formula; case; functional; remark; thermodynamic energy threshold E_thr at 0 K [eV]
formation of the GaI⁺/Cl⁻ ion pair in electron collisions with free GaClI molecules; -; B2GP-PLYP-D3(BJ)//ωB97X-D3(BJ); not checked against measurements; 7.69
gas-phase dissociative electron attachment e⁻ + MoF5(SMe) → MoF5⁻ + SMe; -; r²SCAN-D4//ωB97X-D3(BJ); not checked against measurements; -1.15
gas-phase dissociative electron attachment e⁻ + CoCl2(OMe2) → CoCl2⁻ + Me2O; -; ωB97M-V//ωB97X-D3(BJ); not checked against measurements; -1.66
gas-phase dissociative ionization e⁻ + MoCpH(CO)2 → MoCp(CO)2⁺ + H + 2 e⁻; -; B2GP-PLYP-D3(BJ)//ωB97X-D3(BJ); "not checked against measurements; a ground state's spin is unsure"; 9.70
gas-phase dissociative ionization e⁻ + RhCp(CO)(OH2) → RhCp(OH2)⁺ + CO + 2 e⁻; -; r²SCAN-D4//ωB97X-D3(BJ); not checked against measurements; 8.29
reaction OsF₅(g) + e⁻ → OsF₄⁺(g) + F(g) + 2e⁻; -; r²SCAN-D4//ωB97X-D3(BJ); "not checked against measurements; a ground state's spin is unsure"; 14.25
gas-phase ion-pair formation e⁻ + Ru(CO)4(NMe3) → Ru(CO)4⁻ + NMe3⁺ + e⁻; -; ωB97M-V//ωB97X-D3(BJ); not checked against measurements; 7.08
gas-phase dissociative electron attachment e⁻ + Se(SiMe3)Cl → Se(SiMe3)⁻ + Cl; -; CCSD(T)//ωB97X-D3(BJ); not checked against measurements; 0.09
the gas-phase dissociative electron attachment e⁻ + SiHFCl2 → SiHCl2⁻ + F; -; B2GP-PLYP-D3(BJ)//ωB97X-D3(BJ); not checked against measurements; 4.33
reaction SiF₃O(g) + e⁻ → SiOF₂(g) + F⁻(g); -; ωB97M-V//ωB97X-D3(BJ); not checked against measurements; 0.86
reaction WOBr₂(g) + e⁻ → WOBr⁻(g) + Br(g); -; r²SCAN-D4//ωB97X-D3(BJ); "not checked against measurements; a ground state's spin is unsure"; 2.61
gas-phase dissociative electron attachment e⁻ + PhCOOH → C7H5O (SMILES O=[C]c1ccccc1) + OH⁻; parent molecule: benzoic acid; ωB97M-V//ωB97X-D3(BJ); not checked against measurements; 2.98
gas-phase dissociative ionization e⁻ + ScCl2(NEtMe) → ScCl2 + NEtMe⁺ (rearranged) + 2 e⁻; -; ωB97M-V//ωB97X-D3(BJ); not checked against measurements; 8.97
electron-induced dipolar dissociation (DD) of an isolated Ru(OH) molecule into Ru⁺ and [OH]⁻; -; ωB97M-V//ωB97X-D3(BJ); "not checked against measurements; an atom's spin-orbit lowering may be too small"; 8.63
the gas-phase dissociative electron attachment e⁻ + BF2Cl → BFCl + F⁻; -; PBE0-D3(BJ)//ωB97X-D3(BJ); not checked against measurements; 3.81
reaction BCl(NH₃)(g) + e⁻ → B(NH₃)(g) + Cl⁻(g); -; r²SCAN-D4//ωB97X-D3(BJ); not checked against measurements; 1.29
gas-phase ion-pair formation e⁻ + InMe3(NH3) → InMe3⁻ + NH3⁺ + e⁻; -; B2GP-PLYP-D3(BJ)//ωB97X-D3(BJ); not checked against measurements; 10.48
gas-phase dissociative ionization e⁻ + Me2SO2 → CH3SO2⁺ + CH3 + 2 e⁻; parent molecule: dimethyl sulfone; B2GP-PLYP-D3(BJ)//ωB97X-D3(BJ); not checked against measurements; 11.64
the gas-phase dissociative ionization e⁻ + CHClBrI → CHBrI⁺ + Cl + 2 e⁻; -; PBE0-D3(BJ)//ωB97X-D3(BJ); -; 11.05
reaction CoCl₂(g) + e⁻ → CoCl(g) + Cl⁻(g); -; PBE0-D3(BJ)//ωB97X-D3(BJ); not checked against measurements; 0.73
gas-phase dissociative electron attachment e⁻ + Ta(NtBu)(NEtMe)2 → Ta(NEtMe)2 + NtBu⁻; -; PBE0-D3(BJ)//ωB97X-D3(BJ); not checked against measurements; 5.65
dissociative ionization of gaseous TaCl₄Br into TaCl₄ + Br⁺ + 2 e⁻ by electron impact; -; PBE0-D3(BJ)//ωB97X-D3(BJ); not checked against measurements; 14.72
dissociative ionization of gaseous MoH₂Cl₂ into MoH₂Cl + Cl⁺ + 2 e⁻ by electron impact; -; r²SCAN-D4//ωB97X-D3(BJ); not checked against measurements; 17.13
the gas-phase dissociative electron attachment e⁻ + CH2=CMeCOOMe → CH3C(CH2)CO⁻ + OCH3; parent molecule: methyl methacrylate; PBE0-D3(BJ)//ωB97X-D3(BJ); "not checked against measurements; a ground state's spin is unsure"; 3.74
the gas-phase dissociative electron attachment e⁻ + BeMe2 → BeMe⁻ + CH3; -; ωB97M-V//ωB97X-D3(BJ); not checked against measurements; 3.49
gas-phase dissociative electron attachment e⁻ + Mg(NH2)(NEt2) → Mg(NEt2)⁻ + NH2; -; B2GP-PLYP-D3(BJ)//ωB97X-D3(BJ); not checked against measurements; 2.63
process e⁻ + NbCl₄(NCO) → NbCl₄⁻ + NCO (DEA, gas phase); -; ωB97M-V//ωB97X-D3(BJ); "not checked against measurements; far from the other functionals"; 0.27
gas-phase ion-pair formation e⁻ + ZnH(OSiMe3) → Zn(OSiMe3)⁺ (rearranged) + H⁻ + e⁻; -; ωB97M-V//ωB97X-D3(BJ); not checked against measurements; 8.78
the gas-phase dissociative electron attachment e⁻ + Me-amd → CH3NC(CH3)N + CH3⁻; parent molecule: the neutral radical of the N,N'-dimethylacetamidinato ligand; r²SCAN-D4//ωB97X-D3(BJ); not checked against measurements; 3.03
gas-phase dissociative electron attachment e⁻ + MeN=CH2 → H2CN + CH3⁻; parent molecule: N-methylmethanimine; ωB97M-V//ωB97X-D3(BJ); not checked against measurements; 3.02
reaction ReO₂F₂(g) + e⁻ → ReOF₂⁺(g) + O(g) + 2e⁻; -; r²SCAN-D4//ωB97X-D3(BJ); "not checked against measurements; a ground state's spin is unsure"; 15.51
the gas-phase dissociative ionization e⁻ + Ru(allyl)Br(CO)3 → Ru(allyl)Br(CO)2⁺ + CO + 2 e⁻; -; B2GP-PLYP-D3(BJ)//ωB97X-D3(BJ); not checked against measurements; 9.81